First-principles data

[r2SCAN+U] Li3BiW4O16 (space group P2/c, monoclinic): enthalpy of formation = -2.07 eV/atom
[DFT-HSE06] celestite (strontium sulphate): optical permittivity ε_opt = 2.59, lowest Γ-point optical vibrational wavenumber = -34 1/cm, maximum phonon frequency ω_max at Γ (with NAC) = 1290 1/cm